Calculations on the band of the Si-N stretch of NH bonded to Ru and Si (one mode per cell) at the reacting site after the step N-H* + RuCp2 → N-Ru(C5H5)* + CpH on NH2/NH-terminated β-Si3N4(0001) (6.0 NH2 nm⁻², 6.0 NH nm⁻²) (1.5 nm² cell) with PBEsol (remark: the product may have lower forms) yield a mean internuclear distance r of the bonds taking part in the stretch of 1.712 angstrom.